First-principles data

## supported Co cluster of 4 atoms on α-SiO2(101) (cristobalite) with 4.9 single SiOH/nm²
r2SCAN+rVV10 results
remark: this method missed its lab check; reactions weren't searched for, so a lower one may exist
energy of the surface-bond-breaking configuration relative to the lowest-energy intact configuration: -1.80 eV